{"compound": "low-density a-InGaZnO4 (ρ = 4.75 g/cm³)", "system": "Zn atom (neighbours O at 1.93, 1.95, 2.01 and 2.03 Å; nearest metal Zn at 2.81 Å; 2.49 Å from the defect) at an O vacancy (charge +1; the missing O was bonded to 2 In and 1 Ga; nearest metals In at 1.6 Å, Ga at 1.9 Å, Zn at 2.5 Å, In at 2.8 Å and Ga at 3.0 Å)", "method": "r2SCAN meta-GGA", "remark": "a learned potential made the glass; this form is never the stable one in HSE06", "net s spin on the atom (in its PAW sphere) [electrons]": -0.003, "net p spin on the atom (in its PAW sphere) [electrons]": -0.003, "net d spin on the atom (in its PAW sphere) [electrons]": 0.013}